Computed values

(11-20) ZrAuGa surface (No. 187), 4.3 Å film by PET-MAD-S 1.6 (machine-learned potential) → surface energy γ 1.53 J/m2
BeZnTe2 (Pna21), (010) surface, 12.4 Å film by HSE12 (remark: doubtful: it includes the strain energy of another functional's geometry) → surface energy γ 0.31 J/m2
(111) L12 VCo3 surface, 4.0 Å film by DFT-PBEsol (remark: doubtful) → surface energy γ 2.83 J/m2
(0001) Mg3Zr4 surface (No. 176), 5.0 Å film by DFT-PBEsol → surface energy γ 1.23 J/m2
TiW2 (I4/mmm), (001) surface, 9.5 Å film by DFT-HSE06 (remark: doubtful: it includes the strain energy of another functional's geometry) → surface energy γ 4.81 J/m2
(11-20) CaNbO3 surface (No. 161), 11.1 Å film by BEEF-vdW (remark: doubtful: it includes the strain energy of another functional's geometry) → surface energy γ 1.14 J/m2
(001) FrVTe2 surface (No. 15), 5.6 Å film by r2SCAN+D3(BJ) (remark: doubtful: it includes the strain energy of another functional's geometry) → surface energy γ 0.43 J/m2
(001) Ni4CuSe8 surface (No. 216), 14.8 Å film by rev-vdW-DF2 (remark: doubtful: it includes the strain energy of another functional's geometry) → surface energy γ 0.45 J/m2
(001) Ti4O5 surface (No. 87), 8.3 Å film by DFT-r2SCAN → surface energy γ 1.06 J/m2
(001) Na3HoCl6 surface (No. 14), 20.1 Å film by DFT-PBEsol → surface energy γ 0.19 J/m2
(100) PtTe5 surface (No. 65), 8.2 Å film by MS-B86bl (remark: doubtful: it includes the strain energy of another functional's geometry) → surface energy γ 0.52 J/m2
(101) Lu2BiO2 surface (No. 139), 10.9 Å film by MACE-MPA-0 (machine-learned potential) → surface energy γ 0.70 J/m2
(010) Ti3MoCo2Si3 surface (No. 38), 21.5 Å film by optPBE-vdW (remark: doubtful: it includes the strain energy of another functional's geometry) → surface energy γ 2.60 J/m2
(11-20) PbMn2Cl6 surface (No. 162), 12.9 Å film by DFT-r2SCAN → surface energy γ 0.24 J/m2
(010) RhNiCu2 surface (No. 12), 5.1 Å film by DFT-PBEsol → surface energy γ 2.40 J/m2
(11-20) YIr2O6 surface (No. 162), 5.2 Å film by DFT (LDA) (remark: not the ground state; doubtful: it includes the strain energy of another functional's geometry) → surface energy γ 1.72 J/m2
(110) Ca2Zn3Ge surface (No. 26), 7.6 Å film by r2SCAN+SOC (remark: doubtful: it includes the strain energy of another functional's geometry) → surface energy γ 1.17 J/m2
Hf4RuRh3 (I4/mmm), (100) surface, 4.5 Å film by DFT-HSE06 (remark: doubtful: it includes the strain energy of another functional's geometry) → surface energy γ 1.72 J/m2
(100) AuAg2In surface (No. 139), 8.2 Å film by TM (remark: doubtful: it includes the strain energy of another functional's geometry) → surface energy γ 1.27 J/m2
(11-20) CsNa5Bi2 surface (No. 156), 8.2 Å film by DFT (LDA) (remark: doubtful: it includes the strain energy of another functional's geometry) → surface energy γ 0.41 J/m2
Sc2WBiO8 (Cmmm), (010) surface, 10.3 Å film by DFT-r2SCAN → surface energy γ 0.66 J/m2
Sb3Te2 (R-3m), (10-11) surface, 10.9 Å film by DFT-PBEsol → surface energy γ 0.36 J/m2
(010) WP2 surface (No. 12), 9.4 Å film by PET-OMat-S (machine-learned potential) → surface energy γ 1.66 J/m2
(101) CoNi2Ga3 surface (No. 123), 10.7 Å film by DFT-PBEsol → surface energy γ 1.91 J/m2
(11-20) SrCa2Zn2Si2 surface (No. 166), 8.3 Å film by r2SCAN+SOC (remark: doubtful: it includes the strain energy of another functional's geometry) → surface energy γ 0.96 J/m2
(10-10) Ti2Pt3Cu3 surface (No. 155), 6.1 Å film by DFT-HSE06 (remark: doubtful: it includes the strain energy of another functional's geometry) → surface energy γ 1.94 J/m2
PbSe2 (Pa-3), (110) surface, 5.1 Å film by DFT-PBEsol → surface energy γ 0.27 J/m2
BaHfAs2 (R-3m), (11-20) surface, 6.0 Å film by DFT-r2SCAN → surface energy γ 0.93 J/m2
MgMnF4 (C2/c), (001) surface, 3.6 Å film by r2SCAN+rVV10 (remark: doubtful: it includes the strain energy of another functional's geometry) → surface energy γ 0.68 J/m2
BaAuSbSe3 (P21/m), (010) surface, 4.1 Å film by r2SCAN+SOC (remark: doubtful: it includes the strain energy of another functional's geometry) → surface energy γ 0.26 J/m2
(11-20) BaAu3Si surface (No. 160), 10.1 Å film by DFT-r2SCAN (remark: doubtful: the cells may differ in a second way, such as a distortion that only some of them made, so their differences needn't come from the stated change) → surface energy γ 0.82 J/m2
(10-10) La3PdGa3Ge2 surface (No. 189), 6.3 Å film by r2SCAN+SOC (remark: doubtful: it includes the strain energy of another functional's geometry) → surface energy γ 0.87 J/m2